compound  space group  system  functional  remark  result
CGa₂NV₆  C2/m  -  r2SCAN meta-GGA  -  density 6.578 g/cm³; mean distance to the nearest neighbour 2.111 Å; lattice constant a 10.17 Å; lattice constant b 2.965 Å; lattice constant c 7.890 Å; β of the conventional cell 90.42 °
ZrIrSn intermetallic  P-62c  In-for-Sn substitution, 1 of 12 replaced  rev-vdW-DF2  -  density of states within about 0.4 eV of the Fermi level 0.397 states/eV per atom
Ir₄CoAl₅ intermetallic  P4/mmm  -  r2SCAN meta-GGA  -  formation energy -0.95 eV per atom
YPd4Zn8  C2/m  -  DFT (PBEsol)  -  density of states within about 0.4 eV of the Fermi level 0.437 states/eV per atom
francium zinc telluride (Fr₂Zn₂Te₃)  C2/m  (010) face, 8.9 Å slab  HSE06 hybrid DFT  doubtful: the cells may differ in a second way, such as a distortion that only some of them made, so their differences needn't come from the stated change  electron affinity 2.38 eV
La3Ag2Zn  P4/mmm  (110) surface, 10.6 Å film  r2SCAN meta-GGA  -  work function 2.87 eV
lanthanum cobalt antimonide (LaCoSb₂)  P4/nmm  (100) face, 10.9 Å slab  HISS  -  magnetic moment 0.49 μB per atom
titanium vanadium oxide (Ti₃VO₈)  Immm  (010) face, 9.7 Å slab  r2SCAN meta-GGA  -  magnetic moment 0.08 μB per atom
half-Heusler GaLiSi (110)  -  16.4 Å slab  r2SCAN+D3(BJ)-ATM+SOC  doubtful  work function 4.10 eV
Zr8CN2  C2/m  (001) surface, 4.9 Å film  DFT (PBEsol)  -  density of states within about 0.2 eV of the Fermi level 1.125 states/eV per atom
Se₂TeZn₃ (010)  Cc  6.1 Å slab  HSE06 hybrid DFT  -  calculated smallest direct gap 2.892 eV
Ag₂BS₄Sb  Pmn2₁  neutral B antisite on the S site (site 1 of 3), 32-atom simulation cell  HSE06 hybrid DFT  doubtful  calculated widest gap near the Fermi level 0.646 eV
C₂CuNZr₄ (11-20)  R-3m  8.2 Å slab  DFT (PBEsol)  -  surface energy 2.59 J/m²
Fe2CoNi5  Cmmm  -  r2SCAN meta-GGA  -  magnetic moment 1.41 μB per atom
Fe2Al  I41/amd  -  GAM  -  density of states within about 0.4 eV of the Fermi level 0.699 states/eV per atom; spin polarisation near the Fermi level -53.39 %; largest spin moment on one atom 2.592 μB
BK₃P₂  C2/c  neutral missing P atom, 24-atom simulation cell  HSE06 hybrid DFT  -  calculated widest gap near the Fermi level 1.847 eV; calculated gap between filled and empty levels 0.448 eV; net spin moment of the cell 1 μB; largest spin moment on one atom 0.137 μB
AlAs₂Ga₄P₃  Cm  Te-for-As substitution (next to 4 Ga), 1 of 6 replaced  HSE06 hybrid DFT  -  calculated widest gap near the Fermi level 2.074 eV; calculated gap between filled and empty levels 0.000 eV
six-layer hexagonal BaO₃Ru  -  Rb-for-Ba substitution (site 1 of 2), 1 of 6 replaced  HSE06 hybrid DFT  -  density of states within about 0.4 eV of the Fermi level 0.364 states/eV per atom
Al₅As₂In₂P₅  R3m  neutral missing As atom (site 2 of 2), 42-atom simulation cell  r2SCAN meta-GGA  -  mean outward shift of the defect site's first shell of neighbours -0.243 Å; largest shift of a host atom 0.321 Å
cesium zinc arsenide (CsZnAs)  P-6m2  (11-20) face, 4.2 Å slab  HISS+SOC  -  calculated smallest direct gap 1.947 eV
AlGaSe₄Te  I-4  -  sX-LDA  -  calculated band gap 1.98 eV
Ag₂STe (100)  Cmc2₁  11.1 Å slab  HSE12s  doubtful: this k-mesh is coarse for a metal  electron affinity 4.29 eV
IrPd₃Al₄ intermetallic  R3  Ga-for-Al substitution (next to 6 Al, 2 Ir and 5 Pd), 1 of 16 replaced  OFR2  -  density of states within about 0.4 eV of the Fermi level 0.385 states/eV per atom
cesium scandium sulfide (CsScS₂)  P6₃/mmc  (11-20) face, 9.6 Å slab  HSE06 hybrid DFT  -  ionization energy 4.37 eV